First-principles data

## O interstitial in amorphous In-Ga-Zn-O (In:Ga:Zn = 3:2:1), at a site where it rests at charge 0 as a peroxide ion, with O bonded to In at 2.13 Å, In at 2.27 Å, and O bonded to In at 2.23 Å, In at 2.25 Å, In at 2.34 Å, Fermi level at the conduction band minimum, against ½O2
DD-PBE0 results
remark: a learned potential made the glass; not checked against measurements, and a related check on crystals missed; one site in one model
energy of formation for charge state 0: 1.13 eV
energy of formation for charge state -2: -1.60 eV

## Mo(110) with one threefold-site O atom per two top-layer Mo atoms (2×1 periodicity), N atom (bonded to 2 C and Sn, and to Mo of the surface; one of 2 alike) of intact adsorbed Sn(NMe2)4, coverage 0.89 per nm²
r²SCAN+rVV10 results
N–C bond length: 1.48 Å
N–Sn bond length: 2.21 Å
N–Mo bond length to the surface: 2.30 Å
height relative to the topmost heavy atom of the surface before adsorption: 1.3 Å

## dissociative attachment of a free electron to WO₂H (gas phase, products W(O)H⁻ and O)
r²SCAN-D4//ωB97X-D3(BJ) results
remark: not checked against measurements
0 K thermochemical threshold energy: 6.30 eV

## aqueous Si-O bond rupture in the Si(NH₂)₂(OH)-OSiH₃ cluster model of Si oxynitride with HF as the etching species, 3 further explicit waters, etchant at 1 mol/L, associative path
PBE0-D3(BJ)/SMD//B3LYP-D4 results
remark: this method missed its lab check; the change with temperature is unreliable; probably overstates the barrier, as another protonated group would leave first
common logarithm of the transition-state theory (TST) rate per bond per second in 1 molar etchant at 80 °C: 2.9

## amorphous indium gallium zinc oxide with an atomic ratio of In:Ga:Zn = 1:1:2, Ga atom (bonded to 4 O at 1.83 to 1.87 Å), defect-free, quenched sample 6
DFT-r2SCAN results
remark: such values missed their lab check; a learned potential made the glass
⁷¹Ga quadrupolar coupling constant C_Q: -15.1 MHz
EFG asymmetry parameter η: 0.71

## adlayer of NH₂ on the Al-terminated (110) surface of Al₃Ti, 1.4 nm² cell
RPBE//rev-vdW-DF2 results
remark: not checked against measurements; the surface itself rearranges; may be far too high, as forms that rebuild the surface were set aside
average formation energy per adsorbate at a coverage of 12.9 nm⁻², relative to gas-phase NH₃ and H₂: -0.20 eV
average formation energy per adsorbate at a coverage of 15.0 nm⁻², relative to gas-phase NH₃ and H₂: 0.16 eV

## amorphous SiO2 with 4.1 OH per nm², reaction O-[C3H9Si]* + Hf(NEtMe)4 → O-Hf(NEtMe)3* + [C3H9Si]NEtMe (Hf(NEtMe)4 = tetrakis(ethylmethylamido)hafnium) at a full inhibitor layer of (dimethylamino)trimethylsilane (bound by SiMe3(NMe2) + H* → SiC3H9* + C2H7N; 2.8 per nm²), less one molecule per cell,, 1.45 nm² cell
r²SCAN+rVV10 results
remark: not checked against measurements; one patch of a glass that a learned potential made; the slab has a lower form
apparent barrier (transition state vs. separated reactants): 1.38 eV
activation barrier relative to the adsorbed state: 2.20 eV
reaction energy from the separated reactants to the adsorbed products: -0.17 eV

## one rhodium atom on free-standing graphene with a six-atom hole (one ring) whose 6 rim atoms each carry one hydrogen atom
HSE06+rVV10 on r²SCAN+rVV10 geometries results
remark: the same calculation in r2SCAN+rVV10 missed its lab check
adsorption energy at the most stable site, relative to the isolated atom (positive = bound): 1.85 eV
energy at the penetration transition state, referenced to the free atom: -0.77 eV
ΔE_min (ref. adatom on pristine sheet): -0.58 eV
energy relative to an adatom on the pristine sheet at the transition state for passing through: 0.51 eV

## 64-degree asymmetric boundary joining the (1̄ 3̄ 5) and (2̄ 0 1) faces of two MnP-type NiSi grains
DFT-r2SCAN results
remark: not checked against measurements
grain boundary energy: 1.19 J/m^2

## H-terminated Si(100)-(2×1) (one H per dimer atom), band of the Mo-Cl stretch of Cl bonded to Mo (mixed with the skeletal bend at Mo bonded to Cl, two O and Si; one mode per cell) at the reacting site after the step Si-H* + MoO2Cl2 → Si-MoO2Cl* + HCl, 1.2 nm² cell
rev-vdW-DF2 results
remark: the product may have lower forms
harmonic frequency ω: 424 cm^-1

## reduced-density amorphous InGaZnO₄ (ρ = 4.75 g cm⁻³), Zn atom (bonded to 4 O; 2.87 Å from the defect) at an O vacancy holding two H (charge +2; as one H on metal and a hydroxyl; the missing O was bonded to 1 In and 3 Zn; nearest metals Zn at 1.9 Å, In at 1.9 Å, Zn at 2.0 Å, Zn at 3.1 Å and Zn at 3.2 Å)
DFT-r2SCAN results
remark: such values missed their lab check; a learned potential made the glass
⁶⁷Zn quadrupole coupling constant (C_Q): -7.0 MHz
EFG asymmetry parameter η: 0.65

## aqueous [Al(OH)₄]⁻ ion, tetrahedral, singlet
ωB97M-V/SMD//B3LYP-D4 with 12 explicit outer waters results
average net IAO charge on all outer waters combined: -0.27 e

## MoSi₂(110) surface step MoOBr₃(a) → MoBr₃(a) + O(a) (tetragonal phase, Mo/Si-terminated)
RPBE//rev-vdW-DF2 results
remark: no saddle, as the path falls straight to the products
energy of the highest point on the proposed path relative to the adsorbed reactant: 0.74 eV

## (3-aminopropyl)triethoxysilane adsorbed on hydroxylated monoclinic ZrO2(-111), with 4.5 bridging OH per nm², coverage 0.75 per nm², intact
rev-vdW-DF2//r²SCAN+rVV10 results
remark: not checked against measurements; a bond of the surface opens
adsorption energy, negative when adsorption is favourable: -1.93 eV

## bare W(110) versus amorphous Si3N4 with 4.3 NH2 and 4.3 NH per nm², initial uptake of HfCl4 after the inhibitor butyl(dimethylamino)dimethylsilane (100 Pa; a full layer wherever it stays), precursor at 10 Pa
transition-state theory on r²SCAN+rVV10 (no better than guessing on published processes) results
remark: this method missed its lab check on sticking probabilities; first steps on ideal surfaces, not a film's selectivity; one patch of a glass that a learned potential made; the limits are for a further step that takes 1 s or no time; the slab has a lower form; this approach missed its lab check on selectivity; uptake on Si3N4 may be too high; uptake on W(110) is rough
lower bound on the base-10 logarithm of the uptake rate on W(110) relative to Si₃N₄ at 250 °C: -1.8
lower bound on the base-10 logarithm of the uptake rate on W(110) relative to Si₃N₄ at 350 °C: -4.3
upper limit of the common logarithm of the uptake rate on W(110) divided by that on Si₃N₄, 250 °C: 0.0
upper limit of the common logarithm of the uptake rate on W(110) divided by that on Si₃N₄, 350 °C: -0.2

## gas-phase reaction Si(OMe)3(OAc) → Si(OMe)3 + OAc
a collision-limit estimate on PBE0-D3(BJ) results
remark: not checked against measurements
log10 of the upper limit to the high-pressure-limit rate constant (s⁻¹) at 200 °C: -34.9
log10 of the upper limit to the high-pressure-limit rate constant (s⁻¹) at 300 °C: -25.3
log10 of the upper limit to the high-pressure-limit rate constant (s⁻¹) at 400 °C: -18.6

## an isolated pair of neutral As and Os atoms, lowest electronic state found, relative to the separate atoms
scalar-relativistic CCSD(T) results
remark: not checked against measurements; lacks spin-orbit coupling, which matters here
interaction energy at a separation of 1 Å: 194.5 eV
interaction energy at a separation of 1.1 Å: 122.4 eV
interaction energy at a separation of 1.2 Å: 76.55 eV
interaction energy at a separation of 1.3 Å: 47.65 eV
interaction energy at a separation of 1.4 Å: 28.93 eV
interaction energy at a separation of 1.5 Å: 16.30 eV

## Si₃₂P₄O₇₄ supercell representing PSG with Si/P = 8, one HF molecule, at one cell's bottleneck, in a ring of 7 Si and 7 O atoms, centred 2.52 Å from the nearest atom of the undisturbed glass, closest contact H to O 1.80 Å
PBE0-D3(BJ) on r²SCAN+rVV10 geometries results
remark: not checked against measurements; the glass is a bond-switching model
activation energy of permeability (peak of the lowest-barrier path across the glass, gas-phase reference): -0.15 eV
diffusion energy barrier ΔE_diff (top of the easiest pathway through the glass, with the lowest-energy site as zero): 0.53 eV

## one Pb atom on free-standing monolayer 1H-MoSe2 with one Se vacancy in the upper face
RPBE on r²SCAN+rVV10 geometries results
remark: the same calculation in r2SCAN+rVV10 missed its lab check
adsorption energy at the most stable site, relative to the isolated atom (positive = bound): 2.41 eV
energy at the penetration transition state, referenced to the free atom: 3.98 eV

## Nb5Ga13 (space group Cmmm), r2SCAN structure, axes c < a < b
LAK + Boltzmann transport with a constant mean free path results
remark: the same calculation in r2SCAN missed its lab check; so anisotropic that a polycrystal's value can lie far from the mean
low-field Hall coefficient R_0 for H ∥ a at T = 295 K: 7.76 ×10⁻¹⁰ m³/C
normal Hall coefficient at 295 K (low field along b, negative for n-type conduction): 8.00 ×10⁻¹⁰ m³/C
ordinary weak-field Hall coefficient at 295 K with the field along the c axis (negative for electron-like carriers): 7.80 ×10⁻¹⁰ m³/C
orientationally averaged weak-field ordinary Hall coefficient at 295 K: 7.86 ×10⁻¹⁰ m³/C

## hexagonal SiC (space group P6₃mc, #186), Si PKA, 4H polytype, on one of the polytype's inequivalent sites, bonded to 4 C, 192-atom cell at 0 K, kicked about 3° off the line of one of its bonds, towards that neighbour, 3° from pointing at a bonded neighbour, 109° from the c axis, on a line that passes 0.1 Å from the C atom 1.9 Å ahead
r²SCAN molecular dynamics results
remark: not checked against measurements; from the kinematics of one head-on collision with a free atom
minimum incident Xe ion energy to transfer the threshold displacement energy (any surviving defect): 37.2 eV
E_min of electrons to transfer E_d (any surviving defect): 226 keV

## clean TiN(100) surface, tetrakis(dimethylamido)zirconium adsorbed on a full inhibitor layer of acetic acid (bound by AcOH → C2H3O2* + ½ H2; 5.6 per nm²), less one molecule per cell,, 1.78 nm² cell
rev-vdW-DF2//r²SCAN+rVV10 results
remark: not checked against measurements; its electronic state is in doubt
molecular adsorption energy, E(surface + molecule) − E(surface) − E(molecule): -0.98 eV

## amorphous Ta₂O₅ film surface with an areal OH density of 4.7/nm², bis(ethylcyclopentadienyl)ruthenium adsorbed on a full inhibitor layer of acetic acid (bound by AcOH + OH* → C2H3O2* + H2O; 3.9 per nm²), 1.27 nm² cell
transition-state theory on ωB97M-V//r²SCAN+rVV10 results
remark: not checked against measurements; one patch of a glass that a learned potential made; the slab has a lower form; with estimated vibrations
k_B T² d ln k_des/dT for molecular desorption at 250 °C: 0.83 eV
log10[k_des,mol (s⁻¹)] at 150 °C: 8.4
log10[k_des,mol (s⁻¹)] at 250 °C: 10.3
log10[k_des,mol (s⁻¹)] at 350 °C: 11.5

## antipolar orthorhombic (Pbca) HfO2 with Al on 12.5% of the cation sites and Ta on 12.5% of the cation sites, stress-free, one quasi-random Hf24Al4Ta4O64 cell
r²SCAN+rVV10 results
Al effective coordination number: 5.2
mean bond length around Al: 1.950 Å
Hf effective coordination number: 6.8
mean bond length around Hf: 2.126 Å
Ta effective coordination number: 6.7
mean bond length around Ta: 2.044 Å

## β-Si₃N₄(0001) with NH₂ and NH coverages of 6.0 and 6.0 nm⁻², etch step (*N)2(*NH)Si(OH) + HF(g) + H2O(g) → (*N)2(*NH)SiF + H2O(g) + H2O(g) (HF replacing OH, with H2O as the proton's relay), 1.50 nm² cell
r²SCAN+rVV10 results
length of the new silicon–fluorine bond in the reaction product: 1.61 Å

## CHCHCCHC* → CHCCHC* + CH* on Co(0001)
rev-vdW-DF2 results
remark: this method missed its lab check
transition-state energy relative to the adsorbed reactant: 1.13 eV

## clean monoclinic HfO₂(1̄11) surface, surface O atom (bonded to 3 Hf, and to Hf of the adsorbate; 0.5 Å below the adsorbate-free surface's top heavy atom; one of 2 alike) beside the adsorbed product of the step Hf(NMe2)4 → Hf(NMe2)3* + NMe2*, coverage 0.76 per nm²
HSE06 ΔSCF on r²SCAN+rVV10 geometries results
remark: its lab check passed, but had no case like this; the product may have lower forms
O 1s BE (vs. E_vac of the adsorbate-free surface, one-point calibration to experiment): 535.49 eV
binding energy offset of the oxygen 1s photoemission peak from the substrate's own peak: 0.00 eV

## H-covered InP(001)-2×2, neutral Mg atom on In's site, one H on each dimer, 1.39 nm² cell
r²SCAN+rVV10 results
remark: this method missed its lab check; a carrier lies partly on the slab's underside
segregation energy from the tenth atomic layer to the second atomic layer (negative if favourable): -0.27 eV
segregation energy from the tenth atomic layer to the fourth atomic layer (negative if favourable): -0.26 eV
segregation energy from the tenth atomic layer to the sixth atomic layer (negative if favourable): -0.04 eV
segregation energy from the tenth atomic layer to the eighth atomic layer (negative if favourable): -0.03 eV

## otherwise clean GaN(10-10), reaction NH3(g) + CH3* → NH2* + CH4(g) (exchange with a surface group; the molecule's H atom bonds to the surface group's C atom, and the rest of the molecule stays on the surface) at a surface Al atom next to N, a neighbouring N bears H, 1.32 nm² cell
transition-state theory on RPBE//r²SCAN+rVV10 results
remark: not checked against measurements
lg(r/s⁻¹) per free surface site, gas → TS, 1 Torr, 700 °C: 0.1
lg(r/s⁻¹) per free surface site, gas → TS, 1 Torr, 900 °C: 0.4
lg(r/s⁻¹) per free surface site, gas → TS, 1 Torr, 1100 °C: 0.7
log10[k(700 °C)/s⁻¹], starting from the adsorbed state: 6.7
log10[k(900 °C)/s⁻¹], starting from the adsorbed state: 7.8
log10[k(1100 °C)/s⁻¹], starting from the adsorbed state: 8.6

## hexagonal AlN (space group P6₃mc, #186), wurtzite structure, in shear on (10-10) along [0001], other stresses relaxed
DFT-PBEsol results
τ_true at shear strain γ = 1.4%: 1.56 GPa
τ_true at shear strain γ = 3.5%: 3.89 GPa
τ_true at shear strain γ = 7%: 7.73 GPa
τ_true at shear strain γ = 10.5%: 11.5 GPa
τ_true at shear strain γ = 14%: 15.0 GPa
τ_true at shear strain γ = 17.5%: 18.4 GPa

## Co_3 on single-layer WS₂, lowest form found, unreacted with the surface
r²SCAN+rVV10 results
remark: this method missed its lab check; rests on an intact structure that is metastable against reacting with the surface
energy gain per atom on clustering of isolated adatoms (positive if clustering is favorable): 0.42 eV
energy to remove one atom from the cluster as an isolated adatom: 0.83 eV
cohesive energy per atom of the adsorbed cluster, including its bonding to the surface, vs. free atoms (positive = bound): 2.56 eV

## trigonal Cu₂Al₃ (space group P3̄m1, #164), Cuᵢ
RPBE results
remark: the same calculation in r2SCAN missed its lab check on diffusion in compounds
migration barrier in the basal plane: 0.97 eV
sum of defect formation energy and basal-plane migration barrier, stoichiometric crystal at 300 °C: 1.30 eV